DFT results

amorphous Al2O3 surface bearing 7.2 OH groups per nm², reaction O-[C4H12NSi]* + WF6 → O-WF5* + [C4H12NSi]F at a full inhibitor layer of bis(dimethylamino)dimethylsilane (bound by SiMe2(NMe2)2 + H* → SiC4H12N* + C2H7N; 1.8 per nm²), 1.11 nm² cell, gas at 10 Pa
functional: transition-state theory on optB88-vdW//r²SCAN+rVV10
remark: not checked against measurements; an unconfirmed saddle; one patch of a glass that a learned potential made; the slab has a lower form; with estimated vibrations
base-10 logarithm of the unimolecular rate constant from the adsorbed state in s⁻¹ at 400 °C: 1.1

amorphous HfO2 surface bearing 6.7 OH groups per nm², reaction O-H* + Hf(NEtMe)4 → O-Hf(NEtMe)3* + HNEtMe (Hf(NEtMe)4 = tetrakis(ethylmethylamido)hafnium) at a full inhibitor layer of ethanol (bound by EtOH + OH* → C2H5O* + H2O; 5.9 per nm²), less one molecule per cell,, 1.19 nm² cell, gas at 10 Pa
functional: transition-state theory on optB88-vdW//r²SCAN+rVV10
remark: not checked against measurements; crowded by its periodic images; one patch of a glass that a learned potential made; with estimated vibrations
base-10 logarithm of the unimolecular rate constant from the adsorbed state in s⁻¹ at 250 °C: -13.3

bare TiN(100), reaction RuO4 → RuO3* + O* at a full inhibitor layer of diethyl sulfide (bound by Et2S → C2H5S* + C2H5*; 2.2 per nm²), 1.78 nm² cell
functional: optB88-vdW//r²SCAN+rVV10
remark: not checked against measurements; other bonds change too
adsorbed-product state energy with respect to the isolated reactants: -5.54 eV

amorphous SiO2 with 4.1 OH per nm², reaction O-[C4H12NSi]* + Mo(NMe2)4 → O-Mo(NMe2)3* + [C4H12NSi]NMe2 (Mo(NMe2)4 = tetrakis(dimethylamido)molybdenum) at a full inhibitor layer of bis(dimethylamino)dimethylsilane (bound by SiMe2(NMe2)2 + H* → SiC4H12N* + C2H7N; 2.1 per nm²), 1.45 nm² cell
functional: ωB97M-V//r²SCAN+rVV10
remark: not checked against measurements; one patch of a glass that a learned potential made; the slab has a lower form
E(separated products) − E(separated reactants): 0.31 eV

bare (111) face of copper, reaction [C7H7N]H* + Ru(EtCp)2 → [C7H7N]Ru(EtCp)* + EtCpH (Ru(EtCp)2 = bis(ethylcyclopentadienyl)ruthenium) at a full inhibitor layer of p-toluidine (bound by toluidine → C7H8N* + ½ H2; 4.0 per nm²), less one molecule per cell,, 1.48 nm² cell
functional: rev-vdW-DF2//r²SCAN+rVV10
remark: not checked against measurements; a lower path may exist; a spectator ligand has slipped on or left its metal
ΔETS (vs. separated reactants): 1.77 eV
activation energy Ea referenced to the adsorbed state: 2.49 eV

bare (110) face of tungsten, reaction Hf(NMe2)4 → Hf(NMe2)3* + NMe2* (Hf(NMe2)4 = tetrakis(dimethylamido)hafnium) at a full inhibitor layer of imidazole (bound by imidazole → C3H3N2* + ½ H2; 6.1 per nm²), less one molecule per cell,, 1.48 nm² cell
functional: r²SCAN+rVV10
remark: the inhibitors move aside, over an unknown barrier
Bader charge of the reacting W atom at the transition state: 0.38 e
Bader charge of the reacting Hf atom at the transition state: 2.42 e
Bader charge of the reacting N atom at the transition state: -1.23 e

Si(100)-(2×1) with one Si–NH2 and one Si–H per dimer and all Si–NH2 sites along the same edge of the row, tricarbonyl(2,3-dimethylbutadiene)ruthenium adsorbed, 1.18 nm² cell
functional: r²SCAN+rVV10
shortest O–H distance between the molecule and the surface (O in the molecule, H in the surface): 2.25 Å

Ge(100)-(2×1):H with one H per dimer atom, reaction Ge-H* + MoO2Cl2 → Ge-MoO2Cl* + HCl, 1.28 nm² cell
functional: rev-vdW-DF2//r²SCAN+rVV10
remark: r2SCAN+rVV10 missed its lab check on barriers
activation energy Ea referenced to the adsorbed state: 1.05 eV
ΔETS (vs. separated reactants): 0.67 eV